First-principles data

[B2GP-PLYP-D3(BJ)//ωB97X-D3(BJ)] reaction SiH3Cl(g) → SiH2Cl(g) + H(g) (remark: not checked against measurements): energy required to break the bond at T = 0 K = 3.81 eV
[B2GP-PLYP-D3(BJ)//ωB97X-D3(BJ)] reaction SiH2Cl2(g) → SiHCl2(g) + H(g) (remark: not checked against measurements): energy required to break the bond at T = 0 K = 3.80 eV
[PBE0-D3(BJ)//ωB97X-D3(BJ)] reaction MoOCl4(g) → MoCl4(g) + O(g) (remark: not checked against measurements): energy required to break the bond at T = 0 K = 4.45 eV
[CCSD(T)//ωB97X-D3(BJ)] reaction MoO2F2(g) → MoOF2(g) + O(g) (remark: not checked against measurements; some of this molecule's thresholds have a large triples correction): energy required to break the bond at T = 0 K = 6.43 eV